1. bare Mo(110), O atom (in C4H10AlO; bonded to C and Al, and to 2 Mo of the surface) of reacted AlMe2(OiPr) (split into C4H10AlO (on Mo) and CH3 (on Mo)), coverage 0.89 per nm²: r²SCAN on r²SCAN+rVV10 geometries (remark: other products may be lower) ground-state QTAIM charge of O -1.35 e, net Bader charge of the core-ionized oxygen atom, core-hole charge included -0.84 e, screening electrons gained by the adsorbate with the core hole (Bader count, which overstates charge transfer) 0.63
2. hydrogen outdiffusion at the iridium (100) surface, 1.7 H atoms/nm², from its most stable site up to 2.15 Å deep to that on the surface, no tunneling: RPBE + harmonic transition-state theory on rescaled rev-vdW-DF2 geometries and vibrations (remark: the real surface reconstructs, unlike this one) log₁₀(k/s⁻¹) at 200 °C 9.6, log₁₀(k/s⁻¹) at 300 °C 10.1, log₁₀(k/s⁻¹) at 400 °C 10.5
3. reaction Ni(Me-amd)2* → Ni(CH3NC(CH3)NCH2)(Me-amd)* + H* on Ni-terminated δ-Ni2Si(100) (axes b < a < c), Me-amd: N,N'-dimethylacetamidinate: r²SCAN+rVV10//rev-vdW-DF2 (remark: this method puts whole depositions too far uphill) energy of reaction with all species adsorbed separately -0.01 eV
4. the gas-phase ligand exchange WCl6 + AlH3 → WHCl5 + AlH2Cl: r²SCAN-D4//ωB97X-D3(BJ) (remark: not checked against measurements; part of the path wasn't followed, so the barrier may be higher) ΔH‡ (298 K, singlet, vs. separated reactants) 13.9 kJ mol⁻¹